(110) facet of MgF₂, ligand transfer F* + HCl → Cl* + HF, which hands Cl to a top Mg atom (originally bonded to 5 F), 1.58 nm² cell / r2SCAN+rVV10 (remark: this method missed its lab check on barriers; no saddle was found; the ligand ends on another atom) / activation barrier (from the adsorbed state): 1.25 eV
TaC (Fm3̄m), interstitial N (Nᵢ) diffusion / RPBE on rescaled r2SCAN geometries (remark: not checked against measurements) / migration barrier for diffusion in three dimensions (without zero-point energy): 1.04 eV / migration barrier for diffusion in three dimensions (with zero-point energy from r2SCAN): 0.99 eV
otherwise H-covered Ge(110), band of the bend of GeH bonded to three Ge (4 modes per cell) at the reacting site after the step SiH2Cl2(g) → SiHCl2* + H* (at two bonded surface atoms (bare Ge and bare Ge)), 1.4 nm² cell / rev-vdW-DF2 (remark: not checked against measurements; the product may have lower forms) / infrared intensity (per cell, field normal to the surface): 2.0 km/mol
H₂O + Si(OH)₃(SiH₂OH) → SiH₂(OH)₂ + SiH(OH)₃ (in water), undissociated molecules at 1 mol/L in pure water, no explicit solvent / DLPNO-CCSD(T)/CBS//B3LYP-D4 plus ωB97M-V/SMD solvation (remark: checked against only a few measurements) / Gibbs energy of reaction at 25 °C: -131.3 kJ/mol
clean Ru(0001) surface, reaction [C4H9S]* + CoCp(CO)2 → C5H5* + [C4H9S]Co(CO)2 (CoCp(CO)2 = dicarbonyl(cyclopentadienyl)cobalt) at a full inhibitor layer of butanethiol (bound by BuSH → C4H9S* + ½ H2; 5.7 per nm²), 1.57 nm² cell / rev-vdW-DF2//r2SCAN+rVV10 (remark: not checked against measurements; a higher saddle may lie on the way; an inhibitor lifts off the surface, over an unknown barrier; from a constrained structure, not a true saddle; includes a rearrangement of the surface; other bonds change too; the products lie above the transition state; the top may be a constrained point on the way into the layer) / transition-state energy (relative to the separated reactants): 1.99 eV
clean Rh(111) surface, Cl atom (bonded to Zr, and to Rh of the surface; one of 4 alike) of intact adsorbed ZrCl4, coverage 1.01 per nm² / r2SCAN+rVV10 / bond length Cl-Zr: 2.54 Å / bond length Cl-Rh (to the surface): 2.41 Å / height above the adsorbate-free surface's top heavy atom: 2.5 Å
Ti-doped β-Ga₂O₃ (C2/m, 4.17% of Ga sites substituted, 1.6×10²¹ cm⁻³), periodic array of neutral dopants, site beside 6 O, at the undoped r2SCAN lattice, site symmetry m, no spin-orbit coupling / HSE06 on r2SCAN geometries (remark: this method missed its lab check; other states lie between the host-like edges) / theoretical change in the band gap on doping (between the host-like band edges): 0.139 eV
gas-phase reaction N(CH3)3 → N(CH3)2 + CH3 / CCSD(T)//PBE0-D3(BJ) / reaction enthalpy at 298 K: 327.0 kJ/mol